Computed values

Q: What does r2SCAN+rVV10 give for tetragonal SrTiO3(001) (SrO termination), clean at the outset, carrying 7.4 adsorbed HBr per nm² (simulation cell with a 1.21 nm² cross-section parallel to the surface) (remark: a rebuilt layer, which a real surface needn't reach)?
A: The avg. Bader charge of added Br (bonded to 2 Sr, ≥1 of them > 0.6 Å above it) is -0.79 e and the d_avg(Br–Sr) for introduced Br bound to 2 Sr (the highest of them more than 0.6 Å above that Br) is 3.039 Å.